With PBEsol ΔSCF on r²SCAN geometries, we obtain for B on Ge's site next to Sb on Ge's site in diamond-cubic Ge (space group Fd-3m) (at the measured lattice, charge 0, atom: Sb with 1 B at 2.33 Å and 3 Ge at 2.65 Å, part of the defect) (remark: such values missed their lab check, which had only other elements; one k-point can split like atoms by about 0.3 eV) a Sb 3d BE shift referenced to the antimony-on-germanium defect with charge +1 of -0.21 eV.